Calculated properties

At the MACE-MPA-0 (machine-learned potential) level, Ga2InScO6 in R3, #146 shows a bulk modulus B_0 of 159 GPa.

At the SevenNet-l3i5 (machine-learned potential) level, ZnMg2Si2GeP6 in Cm, #8 shows a bulk modulus B_0 of 57 GPa.

According to PBE+D3(BJ), CuAu-ordered GaInSb2 in P-4m2, #115 has a bulk modulus B_0 of 45 GPa.

According to PET-OMat-S (machine-learned potential), IrNiGe2 in Pmn21 has a bulk modulus B_0 of 145 GPa.